First-principles data

crystal  space group  system  theory  remark  result
CaZr4Zn5  P4/mmm  (101)-oriented surface, thickness t = 13.2 Å  HSE06  -  mean density of states in a window of roughly ±0.2 eV centred on EF 0.518 states/eV per atom
Li2NiCu9  P-3m1  -  r2SCAN+rVV10  -  formation energy 0.01 eV/atom
Hf2VS4Se2  C2/m  -  HSE06+D3(BJ)  -  magnetic moment 0.11 μB per atom
Ba2Nb5O9  P4/mmm  K incorporated on the Ba sublattice (K_Ba), 1/4 substitution  vdW-DF-C09  -  mean density of states in a window of roughly ±0.4 eV centred on EF 0.217 states/eV per atom
SrO2  -  (100) film, about 10 Å thick  HISS  -  ionization potential (IP) 5.82 eV
Sn2NiF6  P-3  (10-10) surface, 5.1 Å film  SevenNet-0 (machine-learned potential)  -  surface formation energy 0.22 J/m^2
ordered In0.5Al0.5As0.5Sb0.5  P3m1  neutral As-on-In antisite (As_In), 36-site supercell, all Δμ = 0 relative to the elemental phases  PET-OMat-S (machine-learned potential)  -  ΔEf 1.34 eV
Nb3CoBi  P21/m  -  PBEsol  -  mean atomic volume 18.1 Å^3/atom
alpha-PbO2-type SnO2  -  Au incorporated on the Sn sublattice (Au_Sn), 25% Au doping  mBJ  -  total spin moment per cell 1 μB; highest spin magnetic moment among all atomic sites 0.383 μB
LaAlSi2  P-3m1  (11-20)-oriented surface, thickness t = 4.2 Å  rev-vdW-DF2  -  work function φ 3.95 eV
LaScPd2Ga2  P-3m1  -  PBEsol  -  mean atomic volume 19.4 Å^3/atom
Sr2RuNbO6  Fm-3m  Fe incorporated on the Ru sublattice (Fe_Ru), 1/4 substitution  mBEEF  -  mean density of states in a window of roughly ±0.4 eV centred on EF 0.179 states/eV per atom; near-EF spin polarization -86.33 %; total spin moment per cell 8 μB; highest spin magnetic moment among all atomic sites 4.084 μB
MnCoPt2Ni2  P2/m  (001)-oriented surface, thickness t = 19.0 Å  PET-OMat-S (machine-learned potential)  -  surface formation energy 1.40 J/m^2
CaPbO3  Pnma  (100)-oriented surface, thickness t = 8.9 Å  MS-B86bl  -  electron affinity χ 4.99 eV
WSTe  Imm2  -  HISS  -  electron effective mass m* 0.45 m_e
InAl2NAs2  Cm  (010)-oriented surface, thickness t = 3.7 Å  MS-PBEl  -  electron affinity χ 3.66 eV
VCo7  P-6m2  neutral vanadium-on-Co antisite (site 2 of 3), periodic cell with 24 atoms  SOGGA  doubtful  mean density of states in a window of roughly ±0.4 eV centred on EF 1.178 states/eV per atom; near-EF spin polarization -22.37 %; total spin moment per cell 18.17 μB; highest spin magnetic moment among all atomic sites 1.491 μB
In3PAsSb  P-4m2  neutral P-on-As antisite, 24-atom cell  r²SCAN  -  mean outward NN displacement Δr around the defect -0.059 Å; maximum host-atom displacement 0.067 Å
LiCoPO4  C2/c  -  PBEsol+DMFT  -  maximum PM-phase persistent d-shell moment 2.885 μB; largest instantaneous d-electron local moment 2.905 μB
WMoIrAg  Pmm2  -  MACE-MPA-0 (machine-learned potential)  -  formation energy 0.18 eV/atom
ordered AuBr0.5I0.5  P42cm  sheet, 2 layers thick  optB88-vdW  doubtful  electron affinity χ 3.41 eV
LiGaMn2O6  R3  N substituting for O (site 1 of 2), 16.7% N  r²SCAN  doubtful  calculated largest energy gap near the Fermi level 1.198 eV; calculated energy separation between the highest filled and lowest empty states 1.198 eV
M-type GdTaO4  C2/c  -  HSE06  -  calculated largest energy gap near the Fermi level 5.623 eV; calculated energy separation between the highest filled and lowest empty states 5.623 eV; highest spin magnetic moment among all atomic sites 6.843 μB
RbMgSb  P4/nmm  (100) surface, 17.0 Å film  HSE06  -  calculated electronic band gap 1.45 eV